First-principles data

r2SCAN+rVV10 gives La3Ni6Zn5 (Immm) (partner: Ru(0001), face: (1 0 0)) a work of adhesion to Ru(0001) by r2SCAN+rVV10 of 3.69 J/m².